Computed values

Formula	Space group	System	Method	Remark	Result
HfSSe	P3m1	sheet, 3 layers	DFT (LDA)	-	energy of cleavage 0.22 J/m2
LiAuSn	-	thin film exposing the (10-10) face, thickness of about 8 Å, with substitution of the outermost Sn by Zn	DFT-PBE	-	average nearest-neighbor distance 2.761 Å; distance between the outermost atomic planes 6.841 Å; separation between a replacement atom and the closest atom in the rest of the thin film 2.590 Å
pyrite-type magnesium ditelluride	-	I_Te, substitution level 1/16	SevenNet-l3i5 (machine-learned potential)	-	substitutional energy -0.13 eV
Ti3AlN4	P3m1, No. 156	neutral V_N (site 3 of 4), relative to the pure elements, supercell of 32 atoms	DFT-r2SCAN	-	formation enthalpy 4.69 eV
Ag3Cr3SeS2Te3	Cm	-	DFT (LDA)	-	mean separation ⟨d⟩ between selenium and its 6 closest neighbors 2.662 Å; mean separation ⟨d⟩ between sulfur and its 6 closest neighbors 2.504 Å
Ga4Al2SbPAs4	C2, No. 5	-	MACE-MPA-0 (machine-learned potential)	-	cell volume per atom 24.0 A^3/atom
NbSSe	R3m, No. 160	isolated sheet, 4-layer-thick film	optB88-vdW	-	N(E) within ~0.2 eV of E_F 0.909 states/eV per atom
SrCd2P2	-	(0001) film, about 15 Å thick (on the ordered crystal's own axes), with Zn for the outermost Cd	DFT-PBEsol	-	computed minimum direct band gap 0.414 eV
Li2TaNbO6	R3, No. 146	Pd_Li (site 2 of 2), substitution level 1/8	MACE-MPA-0 (machine-learned potential)	-	substitutional energy 5.20 eV
SnGeSi	P3m1	B substituting for Si (next to 1 Ge and 3 Si), 25% B	DFT (LDA)	-	N(E) within ~0.4 eV of E_F 0.210 states/eV per atom
MgMnO2	C2/m, No. 12	Fe_Mn, substitution level 1/8	DFT-r2SCAN	-	total magnetic moment per cell 1 μ_B; highest spin magnetic moment among all atomic sites 4.481 μ_B
Mg2CdHg3Te6	C2, No. 5	-	PBE+D3	-	computed VBM–CBM gap 0.71 eV
NiSO	R3m, No. 160	isolated sheet, number of layers: 1	rev-vdW-DF2	-	computed VBM–CBM gap 0.32 eV
In3GaSe2S2	P3m1	-	PBE+D3(BJ)	-	lattice parameter a 3.881 Å; unit-cell edge length c 16.33 Å
WSTe	R3m, No. 160	isolated sheet, number of layers: 1	PBE+D3(BJ)	doubtful	E_vac − E_VBM 5.78 eV
ThCr2Si2-type BaRu2As2	I4/mmm, No. 139	(1 0 1) face, 4.0-Å-thick slab	DFT-PBE	-	E_vac − E_VBM 4.22 eV